Simulation summary

barium metasilicate in R-3m
functional: DFT (PBEsol)
E_form: -2.92 eV per atom
measured: BaSiO3 (P212121): formation enthalpy = -1618 kJ/mol (298 K)